Computed values

TaPd [P4/nmm], Y substituting for Pd (Y_Pd), 1/16 substitution by PBEsol → density of states within about 0.4 eV of the Fermi level 0.705 states/eV per atom
ZrTiSe3Te [Pm], neutral Te antisite on the Ti site (Te_Ti) (next to 6 Se), supercell of 24 atoms by r2SCAN+SOC → density of states within about 0.4 eV of the Fermi level 0.257 states/eV per atom
Hf4S3Se3Te2 [Cm], As substituting for Se (As_Se) (site 2 of 3), 1/6 substitution by HSE06+D3(BJ) → density of states within about 0.4 eV of the Fermi level 0.107 states/eV per atom
V3C2Si [P63/mmc], As substituting for Si (As_Si), 1/8 substitution by HSEsol → density of states within about 0.4 eV of the Fermi level 0.508 states/eV per atom
Pd2F5 [P-1] by PBEsol → density of states within about 0.4 eV of the Fermi level 0.497 states/eV per atom
La3GeSe2 [Immm], neutral La vacancy (site 2 of 2), 30-atom cell by r²SCAN → density of states within about 0.4 eV of the Fermi level 0.280 states/eV per atom
V5As3 [C2/c] by r²SCAN → density of states within about 0.4 eV of the Fermi level 0.702 states/eV per atom
CaZnGe [P31m], neutral Zn antisite on the Ge site (Zn_Ge) (3-fold site), supercell of 27 atoms by HSE06 → density of states within about 0.4 eV of the Fermi level 0.164 states/eV per atom
Fe15PdB8 [Imm2] by HSEsol → density of states within about 0.4 eV of the Fermi level 0.292 states/eV per atom, spin polarisation near the Fermi level -21.11 %, largest spin moment on one atom 2.905 μB
Ir7Cu [Fm-3m], Au substituting for Cu (Au_Cu), 1/4 substitution by r²SCAN → density of states within about 0.4 eV of the Fermi level 1.136 states/eV per atom
GeSi4C2 [Cm], neutral H interstitial, 42-atom cell by optB88-vdW → density of states within about 0.4 eV of the Fermi level 0.138 states/eV per atom
MnPd6In [P4/mmm], Pb substituting for In (Pb_In), 1/4 substitution by r2SCAN+rVV10 → density of states within about 0.4 eV of the Fermi level 0.710 states/eV per atom, spin polarisation near the Fermi level -5.12 %, net spin moment of the cell 18.6 μB, largest spin moment on one atom 4.209 μB
Mg3RuRh2Sn3 [P-62m] by BEEF-vdW → density of states within about 0.4 eV of the Fermi level 0.495 states/eV per atom
InAl2C [P63/mmc], Zn substituting for In (Zn_In), 1/8 substitution by HSE06 → density of states within about 0.4 eV of the Fermi level 0.147 states/eV per atom
Zr2Ti3V3N4 [Pm] by HSE06 → density of states within about 0.4 eV of the Fermi level 0.382 states/eV per atom
VNi3Se4 [P-43m], Mn substituting for vanadium (Mn_V), 1/4 substitution by PBEsol → density of states within about 0.4 eV of the Fermi level 0.810 states/eV per atom, spin polarisation near the Fermi level -6.57 %, net spin moment of the cell 3.868 μB, largest spin moment on one atom 0.845 μB